Relaxed structures from a DFT study of Co at the coincidence interface of Ir(111) with TiN(001)

They can include metastable forms and reference structures, such as a clean host or a free molecule. Learned potentials proposed many of the starting structures, and made any amorphous part.

A periodic cell (CoIr95N44Ti44, net moment 2.3 μB), relaxed in r2SCAN with the first 38 atoms held:
184
Lattice="-2.7187 9.4178 0 -10.8748 0 0 0.2571 1.3973 22.3014" pbc="T T T"
N -5.937 3.401 18.472
N -7.629 5.966 18.516
N -6.96 10.257 18.512
N -11.836 6.86 18.606
N -2.69 9.404 18.612
N -8.371 1.734 18.723
N -9.361 8.602 18.7
Ti -6.284 1.342 18.767
Ti -10.405 1.964 18.813
N -1.811 2.458 18.809
Ti -3.92 2.897 18.772
Ti -7.946 3.894 18.773
N -10.057 4.355 18.791
Ti -1.383 4.905 18.84
N -3.48 5.051 18.765
Ti -5.589 5.459 18.767
Ti -9.641 6.406 18.839
Ti -3.129 7.415 18.84
N -5.197 7.61 18.753
Ti -7.311 8.134 18.844
Ti -11.398 8.884 18.81
Ti -4.929 9.83 18.854
Ir -3.888 4.589 20.838
Ir -7.953 2.192 20.867
Ir -2.466 2.212 20.887
Ir -9.377 4.56 20.905
Ir -5.247 6.966 20.889
Ir -9.305 9.245 20.907
Ir -5.199 2.216 21.119
Ir -6.604 4.586 21.119
Ir -7.972 6.931 21.127
Ir -6.56 9.273 21.144
Ir -10.712 6.916 21.18
Ir -2.5 6.92 21.243
Ir -12.048 9.262 21.243
Ir -3.856 9.263 21.194
Ir -10.679 2.202 21.27
Ir -1.155 4.558 21.277
Ir -9.615 9.413 0.934
Ir -8.264 2.352 0.95
Ir -5.506 2.382 0.98
Ir -2.808 2.358 1.045
Ir -9.614 4.71 1.036
Ir -6.864 4.725 0.993
Ir -4.174 4.728 1.011
Ir -8.247 7.07 1.012
Ir -5.512 7.095 1.041
Ir -6.866 9.463 1.005
Ir -10.936 2.374 1.126
Ir -1.424 4.708 1.141
Ir -10.951 7.091 1.089
Ir -2.785 7.06 1.133
Ir -12.304 9.447 1.107
Ir -4.156 9.427 1.094
Ir -6.88 1.581 3.203
Ir -4.182 1.582 3.235
Ir -8.226 3.933 3.219
Ir -5.532 3.933 3.214
Ir -6.886 6.291 3.214
Ir -8.244 8.65 3.202
Ir -9.566 1.592 3.295
Ir -1.439 1.578 3.266
Ir -10.923 3.942 3.313
Ir -2.819 3.927 3.26
Ir -12.29 6.288 3.295
Ir -9.581 6.297 3.26
Ir -4.181 6.28 3.259
Ir -5.539 8.643 3.252
Ir -2.783 8.643 3.28
Ir -10.936 8.655 3.277
Ir -2.805 0.793 5.434
Ir -4.176 3.149 5.45
Ir -2.791 5.501 5.442
Ir -4.155 7.853 5.434
Ir -10.939 0.804 5.47
Ir -8.221 0.799 5.524
Ir -5.541 0.806 5.454
Ir -6.893 3.146 5.479
Ir -9.572 3.155 5.526
Ir -1.433 3.151 5.458
Ir -10.934 5.511 5.517
Ir -8.244 5.499 5.494
Ir -5.545 5.502 5.451
Ir -12.294 7.87 5.498
Ir -9.593 7.861 5.505
Ir -6.908 7.865 5.456
Ir -2.793 2.355 7.624
Ir -4.159 4.725 7.614
Ir -1.434 4.72 7.649
Ir -5.531 7.088 7.613
Ir -2.793 7.068 7.639
Ir -4.156 9.416 7.615
Ir -6.895 9.457 7.624
Ir -10.947 2.37 7.663
Ir -5.528 2.376 7.678
Ir -6.887 4.709 7.693
Ir -8.25 7.066 7.717
Ir -12.296 9.424 7.719
Ir -8.204 2.36 7.827
Ir -9.567 4.728 7.813
Ir -10.941 7.079 7.78
Ir -9.593 9.417 7.768
Ir -4.141 1.562 9.832
Ir -1.419 1.567 9.838
Ir -2.787 3.93 9.835
Ir -4.176 6.279 9.823
Ir -5.552 8.629 9.814
Ir -9.631 1.531 9.905
Ir -11.018 3.905 9.876
Ir -5.479 3.94 9.851
Ir -6.859 6.289 9.863
Ir -1.52 6.267 9.868
Ir -8.222 8.633 9.908
Ir -2.867 8.625 9.85
Co -11.044 8.649 10.01
Ir -6.85 1.527 10.188
Ir -8.249 3.895 10.253
Ir -9.668 6.333 10.254
Ti -1.737 2.663 12.136
Ti -3.435 5.122 12.108
Ti -5.118 7.576 12.119
Ti -2.761 9.531 12.244
Ti -6.805 10.094 12.24
N -6.338 1.288 12.316
Ti -8.477 1.692 12.272
Ti -5.859 3.339 12.274
Ti -10.198 4.255 12.284
Ti -7.627 6.001 12.282
Ti -11.927 6.899 12.29
Ti -9.409 8.578 12.265
N -8.05 3.856 12.369
N -9.754 6.412 12.367
N -11.477 8.952 12.411
N -7.23 8.063 12.509
N -4.8 9.819 12.541
N -10.558 2.198 12.569
N -3.814 3.006 12.554
N -1.379 4.701 12.598
N -5.516 5.539 12.556
N -3.084 7.23 12.575
Ti -6.312 1.267 14.438
N -5.927 3.402 14.429
Ti -8.063 3.855 14.444
N -7.653 5.969 14.443
N -9.385 8.553 14.432
N -6.907 10.247 14.43
N -8.411 1.707 14.457
Ti -10.532 2.125 14.539
Ti -3.765 2.942 14.466
N -10.137 4.29 14.523
Ti -1.358 4.741 14.534
Ti -5.521 5.512 14.469
Ti -9.763 6.422 14.454
N -11.862 6.842 14.478
Ti -3.095 7.302 14.502
N -5.168 7.68 14.548
Ti -7.267 8.113 14.459
Ti -11.506 8.976 14.49
N -2.715 9.413 14.478
Ti -4.801 9.832 14.488
N -1.735 2.549 14.585
N -3.448 5.114 14.589
Ti -5.927 3.383 16.538
N -6.307 1.273 16.568
Ti -8.392 1.692 16.583
N -3.82 2.977 16.634
N -8.037 3.837 16.575
N -5.54 5.55 16.631
Ti -7.664 6.03 16.576
N -9.744 6.426 16.604
Ti -11.825 6.882 16.614
N -7.279 8.112 16.628
Ti -9.374 8.587 16.566
N -11.468 8.989 16.631
Ti -2.728 9.407 16.628
Ti -6.914 10.202 16.578
N -10.508 2.148 16.701
Ti -1.724 2.56 16.746
Ti -10.134 4.256 16.683
N -1.347 4.682 16.721
Ti -3.446 5.128 16.689
N -3.093 7.256 16.682
Ti -5.186 7.667 16.66
N -4.822 9.81 16.671

A periodic cell (CoIr95N44Ti44, net moment 2.3 μB), relaxed in r2SCAN with the first 38 atoms held:
184
Lattice="-2.7187 9.4178 0 -10.8748 0 0 0.2571 1.3973 22.3014" pbc="T T T"
N -5.937 3.401 18.472
N -7.629 5.966 18.516
N -6.96 10.257 18.512
N -11.836 6.86 18.606
N -2.69 9.404 18.612
N -8.371 1.734 18.723
N -9.361 8.602 18.7
Ti -6.284 1.342 18.767
Ti -10.405 1.964 18.813
N -1.811 2.458 18.809
Ti -3.92 2.897 18.772
Ti -7.946 3.894 18.773
N -10.057 4.355 18.791
Ti -1.383 4.905 18.84
N -3.48 5.051 18.765
Ti -5.589 5.459 18.767
Ti -9.641 6.406 18.839
Ti -3.129 7.415 18.84
N -5.197 7.61 18.753
Ti -7.311 8.134 18.844
Ti -11.398 8.884 18.81
Ti -4.929 9.83 18.854
Ir -3.888 4.589 20.838
Ir -7.953 2.192 20.867
Ir -2.466 2.212 20.887
Ir -9.377 4.56 20.905
Ir -5.247 6.966 20.889
Ir -9.305 9.245 20.907
Ir -5.199 2.216 21.119
Ir -6.604 4.586 21.119
Ir -7.972 6.931 21.127
Ir -6.56 9.273 21.144
Ir -10.712 6.916 21.18
Ir -2.5 6.92 21.243
Ir -12.048 9.262 21.243
Ir -3.856 9.263 21.194
Ir -10.679 2.202 21.27
Ir -1.155 4.558 21.277
Ir -8.275 2.357 0.948
Ir -9.626 9.417 0.933
Ir -5.516 2.385 0.984
Ir -2.818 2.365 1.044
Ir -9.624 4.716 1.04
Ir -6.874 4.728 0.995
Ir -4.183 4.733 1.019
Ir -8.257 7.075 1.013
Ir -5.522 7.099 1.043
Ir -6.876 9.467 1.007
Ir -10.946 2.378 1.13
Ir -1.433 4.715 1.148
Ir -10.962 7.096 1.092
Ir -2.794 7.064 1.135
Ir -4.166 9.433 1.093
Ir -12.314 9.452 1.112
Ir -6.896 1.587 3.205
Ir -4.196 1.589 3.238
Ir -8.242 3.94 3.218
Ir -5.551 3.937 3.221
Ir -6.9 6.3 3.215
Ir -8.261 8.658 3.206
Ir -9.583 1.599 3.305
Ir -1.454 1.585 3.27
Ir -10.937 3.949 3.317
Ir -2.83 3.933 3.267
Ir -12.303 6.301 3.307
Ir -9.596 6.306 3.268
Ir -4.196 6.288 3.26
Ir -10.95 8.665 3.281
Ir -5.554 8.653 3.254
Ir -2.799 8.652 3.283
Ir -2.824 0.805 5.435
Ir -2.81 5.511 5.447
Ir -4.174 7.864 5.435
Ir -8.246 0.813 5.541
Ir -5.571 0.818 5.468
Ir -0.079 0.815 5.484
Ir -9.59 3.164 5.537
Ir -6.909 3.16 5.471
Ir -4.195 3.158 5.452
Ir -1.449 3.165 5.465
Ir -10.951 5.525 5.537
Ir -8.266 5.508 5.495
Ir -5.563 5.514 5.454
Ir -12.314 7.879 5.503
Ir -9.618 7.875 5.515
Ir -6.929 7.876 5.457
Ir -2.822 2.372 7.62
Ir -4.185 4.735 7.616
Ir -5.553 7.104 7.61
Ir -2.822 7.086 7.637
Ir -4.179 9.43 7.624
Ir -6.922 9.468 7.622
Ir -10.968 2.375 7.684
Ir -5.561 2.394 7.684
Ir -6.91 4.723 7.687
Ir -1.462 4.736 7.659
Ir -8.271 7.075 7.714
Ir -9.589 4.734 7.827
Ir -10.968 7.102 7.808
Ir -9.63 9.442 7.786
Ir -12.335 9.456 7.751
Ir -8.243 2.374 7.858
Ir -4.174 1.577 9.835
Ir -1.49 1.581 9.824
Ir -2.812 3.939 9.835
Ir -5.513 3.961 9.849
Ir -4.208 6.305 9.825
Ir -5.585 8.642 9.814
Co -9.72 1.601 9.89
Ir -11.047 3.914 9.87
Ir -6.88 6.303 9.864
Ir -1.561 6.282 9.871
Ir -8.253 8.643 9.907
Ir -2.91 8.654 9.862
Ir -6.846 1.563 10.178
Ir -8.301 3.89 10.241
Ir -9.671 6.289 10.246
Ir -11.099 8.706 10.194
Ti -1.724 2.659 12.134
Ti -3.422 5.132 12.108
Ti -5.129 7.568 12.114
Ti -6.796 10.09 12.247
N -6.312 1.276 12.321
Ti -8.443 1.716 12.345
Ti -5.83 3.325 12.265
Ti -10.171 4.242 12.268
Ti -7.614 5.976 12.283
Ti -11.898 6.858 12.289
Ti -9.358 8.556 12.27
N -11.464 8.96 12.325
Ti -2.791 9.491 12.303
N -8.036 3.848 12.362
N -9.739 6.397 12.369
N -10.492 2.122 12.481
N -3.795 2.998 12.547
N -7.221 8.051 12.521
N -4.791 9.803 12.539
N -1.363 4.701 12.591
N -5.504 5.531 12.557
N -3.077 7.224 12.574
Ti -6.285 1.262 14.439
N -8.392 1.698 14.442
N -5.912 3.396 14.428
N -7.642 5.958 14.444
N -9.375 8.544 14.434
N -6.897 10.243 14.432
Ti -10.527 2.121 14.532
Ti -3.75 2.945 14.466
Ti -8.05 3.856 14.451
N -10.125 4.271 14.507
Ti -1.347 4.727 14.528
Ti -5.509 5.502 14.469
Ti -9.754 6.403 14.464
N -11.851 6.835 14.472
Ti -3.084 7.296 14.499
Ti -7.26 8.096 14.467
Ti -11.481 8.96 14.477
N -2.705 9.401 14.468
Ti -4.8 9.826 14.498
N -1.716 2.543 14.562
N -3.436 5.106 14.586
N -5.162 7.672 14.553
Ti -5.917 3.374 16.538
N -6.301 1.27 16.57
Ti -8.389 1.694 16.56
N -3.813 2.973 16.631
N -8.032 3.833 16.575
N -5.533 5.547 16.631
Ti -7.659 6.02 16.577
N -9.74 6.421 16.604
Ti -11.82 6.871 16.611
N -7.274 8.109 16.632
Ti -9.369 8.584 16.564
N -11.463 8.984 16.61
Ti -2.717 9.411 16.612
Ti -6.905 10.2 16.578
N -10.5 2.14 16.688
Ti -1.717 2.556 16.74
Ti -10.131 4.248 16.677
N -1.34 4.679 16.718
Ti -3.44 5.126 16.69
N -3.088 7.251 16.681
Ti -5.18 7.662 16.66
N -4.816 9.808 16.669

A periodic cell (CoIr95N44Ti44, net moment 2.4 μB), relaxed in r2SCAN with the first 38 atoms held:
184
Lattice="-2.7187 9.4178 0 -10.8748 0 0 0.2571 1.3973 22.3014" pbc="T T T"
N -5.937 3.401 18.472
N -7.629 5.966 18.516
N -6.96 10.257 18.512
N -11.836 6.86 18.606
N -2.69 9.404 18.612
N -8.371 1.734 18.723
N -9.361 8.602 18.7
Ti -6.284 1.342 18.767
Ti -10.405 1.964 18.813
N -1.811 2.458 18.809
Ti -3.92 2.897 18.772
Ti -7.946 3.894 18.773
N -10.057 4.355 18.791
Ti -1.383 4.905 18.84
N -3.48 5.051 18.765
Ti -5.589 5.459 18.767
Ti -9.641 6.406 18.839
Ti -3.129 7.415 18.84
N -5.197 7.61 18.753
Ti -7.311 8.134 18.844
Ti -11.398 8.884 18.81
Ti -4.929 9.83 18.854
Ir -3.888 4.589 20.838
Ir -7.953 2.192 20.867
Ir -2.466 2.212 20.887
Ir -9.377 4.56 20.905
Ir -5.247 6.966 20.889
Ir -9.305 9.245 20.907
Ir -5.199 2.216 21.119
Ir -6.604 4.586 21.119
Ir -7.972 6.931 21.127
Ir -6.56 9.273 21.144
Ir -10.712 6.916 21.18
Ir -2.5 6.92 21.243
Ir -12.048 9.262 21.243
Ir -3.856 9.263 21.194
Ir -10.679 2.202 21.27
Ir -1.155 4.558 21.277
Ir -8.27 2.354 0.949
Ir -9.62 9.414 0.935
Ir -5.513 2.383 0.982
Ir -2.816 2.361 1.04
Ir -9.62 4.714 1.04
Ir -6.87 4.727 0.994
Ir -4.18 4.731 1.009
Ir -8.252 7.072 1.013
Ir -5.517 7.097 1.041
Ir -6.873 9.464 1.007
Ir -10.942 2.376 1.127
Ir -1.431 4.71 1.143
Ir -10.956 7.092 1.09
Ir -2.79 7.061 1.134
Ir -12.309 9.448 1.107
Ir -4.162 9.429 1.092
Ir -6.888 1.583 3.208
Ir -4.189 1.585 3.234
Ir -8.234 3.937 3.217
Ir -5.54 3.935 3.213
Ir -6.892 6.295 3.213
Ir -8.252 8.653 3.205
Ir -9.576 1.594 3.292
Ir -1.449 1.58 3.266
Ir -10.93 3.945 3.314
Ir -2.827 3.93 3.261
Ir -12.297 6.293 3.297
Ir -9.589 6.303 3.268
Ir -4.189 6.284 3.26
Ir -5.546 8.648 3.253
Ir -2.792 8.647 3.281
Ir -10.944 8.658 3.274
Ir -2.818 0.801 5.435
Ir -4.187 3.154 5.445
Ir -2.8 5.507 5.444
Ir -4.168 7.857 5.435
Ir -8.231 0.801 5.519
Ir -5.556 0.81 5.465
Ir -0.073 0.809 5.474
Ir -9.588 3.165 5.509
Ir -6.903 3.15 5.48
Ir -1.444 3.162 5.457
Ir -10.942 5.522 5.531
Ir -8.253 5.503 5.495
Ir -5.555 5.505 5.452
Ir -12.303 7.875 5.502
Ir -9.602 7.865 5.503
Ir -6.918 7.869 5.459
Ir -2.811 2.372 7.618
Ir -4.173 4.731 7.614
Ir -5.544 7.094 7.615
Ir -2.809 7.076 7.637
Ir -4.175 9.422 7.617
Ir -6.91 9.465 7.629
Ir -10.959 2.384 7.657
Ir -5.553 2.38 7.692
Ir -6.899 4.707 7.699
Ir -1.451 4.727 7.654
Ir -8.26 7.069 7.716
Ir -12.319 9.443 7.713
Ir -8.229 2.375 7.787
Ir -9.578 4.738 7.814
Ir -10.952 7.098 7.801
Ir -9.611 9.437 7.782
Ir -4.145 1.568 9.827
Ir -1.441 1.581 9.834
Ir -2.8 3.939 9.834
Ir -4.187 6.293 9.825
Ir -5.571 8.637 9.816
Ir -9.653 1.552 9.898
Ir -11.02 3.904 9.873
Ir -5.492 3.951 9.857
Ir -6.86 6.29 9.867
Ir -1.532 6.271 9.874
Ir -2.878 8.641 9.856
Ir -8.234 8.657 9.905
Co -6.812 1.55 10.049
Ir -8.221 3.854 10.246
Ir -11.024 8.673 10.179
Ir -9.64 6.287 10.25
Ti -1.749 2.665 12.137
Ti -3.434 5.132 12.108
Ti -5.128 7.58 12.121
Ti -6.836 10.112 12.23
Ti -8.425 1.695 12.264
Ti -5.848 3.313 12.265
Ti -10.186 4.235 12.278
Ti -7.615 5.983 12.286
Ti -11.91 6.871 12.296
Ti -9.355 8.577 12.262
N -11.463 8.954 12.322
Ti -2.788 9.552 12.256
N -6.328 1.284 12.388
N -8.035 3.838 12.36
N -9.741 6.394 12.371
N -7.23 8.053 12.523
N -4.802 9.823 12.541
N -10.555 2.189 12.556
N -3.807 2.996 12.556
N -1.371 4.7 12.597
N -5.507 5.543 12.557
N -3.078 7.222 12.573
N -8.404 1.699 14.447
N -5.918 3.4 14.433
Ti -8.052 3.841 14.442
N -7.644 5.959 14.445
N -9.379 8.546 14.44
N -6.901 10.246 14.441
Ti -6.294 1.256 14.451
Ti -10.52 2.118 14.531
Ti -3.761 2.945 14.471
N -10.129 4.281 14.52
Ti -1.352 4.736 14.535
Ti -5.516 5.503 14.468
Ti -9.753 6.409 14.455
N -11.853 6.84 14.471
Ti -3.089 7.308 14.494
N -5.164 7.68 14.548
Ti -7.256 8.107 14.466
Ti -11.486 8.968 14.478
N -2.707 9.412 14.465
Ti -4.803 9.834 14.487
N -1.731 2.548 14.585
N -3.443 5.108 14.589
Ti -5.926 3.374 16.541
N -6.307 1.271 16.588
Ti -8.389 1.691 16.578
N -3.817 2.975 16.636
N -8.034 3.833 16.574
N -5.536 5.55 16.631
Ti -7.661 6.024 16.576
N -9.741 6.422 16.602
Ti -11.822 6.875 16.61
N -7.277 8.109 16.632
Ti -9.369 8.587 16.57
N -11.467 8.987 16.61
Ti -2.724 9.406 16.622
Ti -6.909 10.2 16.584
N -10.506 2.145 16.697
Ti -1.72 2.56 16.744
Ti -10.131 4.25 16.681
N -1.343 4.68 16.72
Ti -3.444 5.133 16.688
N -3.089 7.255 16.679
Ti -5.182 7.665 16.66
N -4.819 9.809 16.67

A slab (CoIr95N44Ti44, net moment 2.6 μB), relaxed in r2SCAN with the first 38 atoms held:
184
Lattice="-2.7187 9.4178 0 -10.8748 0 0 0 0 32.82" pbc="T T F"
N -5.937 3.401 12.62
N -4.242 0.839 12.66
N -7.629 5.966 12.664
N -11.836 6.86 12.755
N -9.361 8.602 12.848
N -13.565 9.404 12.761
Ti -6.284 1.342 12.916
N -8.371 1.734 12.872
Ti -3.92 2.897 12.92
Ti -7.946 3.894 12.921
N -10.057 4.355 12.94
N -3.48 5.051 12.913
Ti -5.589 5.459 12.915
N -5.197 7.61 12.901
Ti -2.211 0.412 13.002
Ti -10.405 1.964 12.961
N -1.811 2.458 12.957
Ti -12.258 4.905 12.988
Ti -9.641 6.406 12.987
Ti -3.129 7.415 12.988
Ti -7.311 8.134 12.992
Ti -11.398 8.884 12.959
Ir -7.953 2.192 15.015
Ir -2.466 2.212 15.036
Ir -3.888 4.589 14.987
Ir -5.247 6.966 15.037
Ir -9.377 4.56 15.053
Ir -9.305 9.245 15.056
Ir -5.199 2.216 15.267
Ir -6.604 4.586 15.267
Ir -10.712 6.916 15.329
Ir -7.972 6.931 15.275
Ir -6.56 9.273 15.293
Ir -3.856 9.263 15.343
Ir -10.679 2.202 15.418
Ir -12.03 4.558 15.425
Ir -2.5 6.92 15.391
Ir -12.048 9.262 15.391
N -2.088 0.414 6.53
N -6.297 1.271 6.502
N -10.503 2.131 6.549
N -3.811 2.981 6.518
N -8.036 3.839 6.512
N -5.548 5.546 6.509
N -9.761 6.402 6.523
N -3.08 7.258 6.537
N -7.281 8.116 6.506
N -11.49 8.977 6.527
Ti -5.921 3.41 6.643
N -12.224 4.689 6.553
Ti -4.182 0.845 6.652
Ti -8.407 1.703 6.686
Ti -1.715 2.557 6.711
Ti -10.137 4.263 6.707
Ti -3.44 5.114 6.699
Ti -7.662 5.971 6.651
Ti -11.859 6.83 6.688
Ti -5.176 7.68 6.683
Ti -9.389 8.55 6.672
Ti -13.588 9.407 6.689
N -4.193 0.839 8.61
Ti -6.3 1.263 8.638
N -5.923 3.409 8.592
Ti -8.03 3.842 8.649
Ti -5.545 5.554 8.647
N -7.653 5.977 8.61
N -11.857 6.834 8.649
Ti -7.281 8.116 8.639
N -9.383 8.544 8.644
Ti -2.094 0.406 8.669
N -8.401 1.697 8.658
Ti -10.503 2.127 8.705
N -1.72 2.55 8.704
Ti -3.815 2.978 8.655
N -10.13 4.268 8.693
Ti -12.226 4.69 8.708
N -3.447 5.122 8.682
Ti -9.753 6.413 8.663
Ti -3.084 7.263 8.683
N -5.182 7.691 8.663
Ti -11.485 8.974 8.673
N -13.586 9.401 8.651
Ti -4.189 0.824 10.708
Ti -8.388 1.711 10.732
Ti -5.922 3.411 10.676
Ti -7.658 5.993 10.711
Ti -11.842 6.849 10.745
Ti -9.366 8.563 10.72
Ti -2.725 9.398 10.749
N -2.1 0.399 10.815
N -6.307 1.267 10.757
N -10.501 2.133 10.847
Ti -1.73 2.544 10.841
N -3.815 2.977 10.778
N -8.037 3.837 10.771
Ti -10.124 4.277 10.811
Ti -3.45 5.105 10.776
N -5.542 5.547 10.769
N -9.746 6.417 10.8
N -3.092 7.261 10.819
Ti -5.193 7.665 10.751
N -7.281 8.115 10.782
N -11.47 8.98 10.799
N -12.222 4.689 10.858
Ir -6.646 1.389 17.384
Ir -8.011 3.747 17.41
Ir -5.253 3.781 17.435
Ir -3.898 1.442 17.462
Ir -1.195 1.411 17.537
Ir -2.564 3.759 17.486
Ir -9.367 6.1 17.48
Ir -6.614 6.124 17.457
Ir -3.926 6.129 17.463
Ir -10.705 8.484 17.533
Ir -7.993 8.465 17.467
Ir -5.259 8.494 17.494
Ir -9.338 1.42 17.554
Ir -10.696 3.763 17.581
Ir -12.056 6.108 17.587
Ir -2.542 8.46 17.579
Ir -6.624 2.977 19.649
Ir -10.702 0.63 19.729
Ir -7.968 0.632 19.714
Ir -5.266 0.633 19.66
Ir -2.565 0.632 19.712
Ir -9.324 2.984 19.736
Ir -3.922 2.98 19.696
Ir -1.199 2.981 19.717
Ir -10.685 5.337 19.748
Ir -7.978 5.33 19.664
Ir -5.273 5.329 19.68
Ir -2.569 5.33 19.714
Ir -12.051 7.689 19.742
Ir -9.331 7.692 19.699
Ir -6.627 7.692 19.673
Ir -3.927 7.687 19.715
Ir -10.704 2.206 21.94
Ir -7.974 2.2 21.932
Ir -5.265 2.197 21.932
Ir -2.557 2.196 21.934
Ir -6.62 4.549 21.925
Ir -3.914 4.541 21.929
Ir -12.067 4.556 21.939
Ir -9.333 4.553 21.937
Ir -10.695 6.91 21.944
Ir -7.98 6.901 21.929
Ir -5.273 6.906 21.919
Ir -2.549 6.904 21.934
Ir -12.059 9.268 21.938
Ir -9.324 9.265 21.929
Ir -6.631 9.269 21.929
Ir -3.917 9.266 21.934
Ir -9.342 1.413 24.135
Ir -6.61 1.407 24.138
Co -3.912 1.411 24.132
Ir -1.203 1.418 24.133
Ir -5.261 3.744 24.139
Ir -10.701 3.777 24.134
Ir -7.978 3.768 24.138
Ir -2.564 3.755 24.136
Ir -12.064 6.125 24.14
Ir -9.34 6.119 24.142
Ir -6.625 6.121 24.125
Ir -3.911 6.113 24.135
Ir -10.697 8.473 24.143
Ir -7.972 8.484 24.133
Ir -5.281 8.491 24.13
Ir -2.554 8.477 24.133
Ir -10.707 0.631 26.298
Ir -7.984 0.626 26.306
Ir -5.243 0.634 26.275
Ir -2.571 0.642 26.27
Ir -9.343 2.98 26.305
Ir -6.619 2.973 26.302
Ir -3.91 2.951 26.275
Ir -1.197 2.981 26.293
Ir -10.707 5.337 26.307
Ir -7.981 5.334 26.308
Ir -5.271 5.332 26.299
Ir -2.548 5.338 26.303
Ir -12.067 7.697 26.305
Ir -9.338 7.687 26.308
Ir -6.625 7.694 26.295
Ir -3.913 7.685 26.295

A slab (CoIr95N44Ti44, net moment 2.3 μB), relaxed in r2SCAN with the first 38 atoms held:
184
Lattice="-2.7187 9.4178 0 -10.8748 0 0 0 0 32.82" pbc="T T F"
N -5.937 3.401 12.62
N -4.242 0.839 12.66
N -7.629 5.966 12.664
N -11.836 6.86 12.755
N -9.361 8.602 12.848
N -13.565 9.404 12.761
Ti -6.284 1.342 12.916
N -8.371 1.734 12.872
Ti -3.92 2.897 12.92
Ti -7.946 3.894 12.921
N -10.057 4.355 12.94
N -3.48 5.051 12.913
Ti -5.589 5.459 12.915
N -5.197 7.61 12.901
Ti -2.211 0.412 13.002
Ti -10.405 1.964 12.961
N -1.811 2.458 12.957
Ti -12.258 4.905 12.988
Ti -9.641 6.406 12.987
Ti -3.129 7.415 12.988
Ti -7.311 8.134 12.992
Ti -11.398 8.884 12.959
Ir -7.953 2.192 15.015
Ir -2.466 2.212 15.036
Ir -3.888 4.589 14.987
Ir -5.247 6.966 15.037
Ir -9.377 4.56 15.053
Ir -9.305 9.245 15.056
Ir -5.199 2.216 15.267
Ir -6.604 4.586 15.267
Ir -10.712 6.916 15.329
Ir -7.972 6.931 15.275
Ir -6.56 9.273 15.293
Ir -3.856 9.263 15.343
Ir -10.679 2.202 15.418
Ir -12.03 4.558 15.425
Ir -2.5 6.92 15.391
Ir -12.048 9.262 15.391
N -2.087 0.414 6.53
N -6.296 1.271 6.502
N -10.503 2.131 6.549
N -3.81 2.981 6.518
N -8.035 3.839 6.512
N -5.547 5.546 6.509
N -9.761 6.403 6.523
N -3.079 7.258 6.537
N -7.28 8.116 6.506
N -11.489 8.977 6.527
Ti -5.921 3.41 6.643
N -12.223 4.689 6.553
Ti -4.181 0.846 6.652
Ti -8.407 1.703 6.687
Ti -1.714 2.558 6.711
Ti -10.137 4.263 6.707
Ti -3.439 5.114 6.699
Ti -7.662 5.971 6.651
Ti -11.859 6.83 6.688
Ti -5.176 7.68 6.683
Ti -9.388 8.55 6.672
Ti -13.587 9.407 6.689
N -4.193 0.839 8.61
Ti -6.3 1.263 8.638
N -5.923 3.409 8.592
Ti -8.03 3.842 8.65
Ti -5.545 5.554 8.647
N -7.653 5.977 8.61
N -11.856 6.834 8.649
Ti -7.28 8.116 8.639
N -9.382 8.544 8.644
Ti -2.093 0.406 8.669
N -8.4 1.697 8.658
Ti -10.502 2.127 8.705
N -1.719 2.55 8.704
Ti -3.815 2.978 8.655
N -10.13 4.268 8.693
Ti -12.226 4.69 8.708
N -3.447 5.122 8.682
Ti -9.752 6.413 8.663
Ti -3.083 7.263 8.683
N -5.182 7.691 8.663
Ti -11.484 8.974 8.674
N -13.585 9.401 8.651
Ti -4.189 0.824 10.709
Ti -8.388 1.711 10.732
Ti -5.922 3.41 10.676
Ti -7.658 5.993 10.711
Ti -11.842 6.849 10.745
Ti -9.366 8.563 10.72
Ti -2.725 9.399 10.749
N -2.099 0.399 10.815
N -6.306 1.267 10.756
N -10.501 2.133 10.847
Ti -1.73 2.543 10.841
N -3.815 2.977 10.778
N -8.036 3.837 10.771
Ti -10.124 4.277 10.811
Ti -3.45 5.105 10.776
N -5.542 5.547 10.769
N -9.746 6.417 10.8
N -3.091 7.261 10.819
Ti -5.193 7.665 10.751
N -7.281 8.115 10.782
N -11.469 8.981 10.799
N -12.222 4.689 10.859
Ir -6.645 1.392 17.388
Ir -8.013 3.749 17.4
Ir -5.253 3.78 17.437
Ir -6.612 6.12 17.45
Ir -3.895 1.444 17.458
Ir -1.192 1.409 17.546
Ir -2.562 3.759 17.489
Ir -9.365 6.105 17.483
Ir -3.925 6.13 17.463
Ir -10.703 8.485 17.532
Ir -7.993 8.466 17.469
Ir -5.26 8.494 17.497
Ir -9.338 1.425 17.557
Ir -10.689 3.767 17.575
Ir -12.055 6.108 17.587
Ir -2.54 8.459 17.58
Ir -6.623 2.979 19.65
Ir -10.697 0.628 19.734
Ir -7.967 0.632 19.713
Ir -5.268 0.633 19.656
Ir -2.564 0.63 19.714
Ir -9.325 2.988 19.742
Ir -3.92 2.987 19.694
Ir -1.199 2.981 19.717
Ir -10.686 5.338 19.747
Ir -7.976 5.333 19.663
Ir -5.274 5.334 19.679
Ir -2.566 5.332 19.715
Ir -12.048 7.689 19.742
Ir -9.332 7.692 19.705
Ir -6.627 7.693 19.674
Ir -3.925 7.686 19.715
Ir -10.704 2.206 21.946
Ir -7.973 2.199 21.935
Ir -5.271 2.201 21.921
Ir -2.553 2.201 21.928
Ir -9.333 4.549 21.932
Ir -6.624 4.55 21.926
Ir -12.063 4.557 21.94
Ir -3.914 4.554 21.927
Ir -10.694 6.909 21.95
Ir -7.982 6.901 21.933
Ir -5.275 6.909 21.92
Ir -2.545 6.905 21.936
Ir -12.063 9.271 21.932
Ir -9.335 9.26 21.929
Ir -6.626 9.267 21.912
Ir -3.907 9.257 21.935
Ir -9.341 1.413 24.143
Ir -6.623 1.396 24.143
Ir -3.913 1.408 24.127
Ir -1.193 1.408 24.136
Ir -10.7 3.772 24.138
Ir -7.984 3.766 24.142
Ir -5.27 3.764 24.141
Ir -2.551 3.77 24.137
Ir -6.635 6.124 24.139
Ir -3.914 6.124 24.136
Ir -5.279 8.479 24.131
Ir -2.543 8.479 24.131
Ir -12.055 6.128 24.151
Ir -9.339 6.137 24.164
Ir -10.685 8.469 24.16
Ir -7.997 8.466 24.152
Ir -10.702 0.622 26.305
Ir -7.984 0.63 26.306
Ir -5.274 0.631 26.302
Ir -2.559 0.632 26.303
Ir -9.342 2.989 26.312
Ir -6.629 2.975 26.318
Ir -3.913 2.972 26.306
Ir -1.19 2.99 26.306
Ir -10.71 5.331 26.304
Ir -7.975 5.335 26.306
Ir -5.273 5.336 26.309
Ir -2.546 5.332 26.31
Ir -12.076 7.691 26.3
Co -9.342 7.69 26.303
Ir -6.619 7.677 26.3
Ir -3.911 7.694 26.305
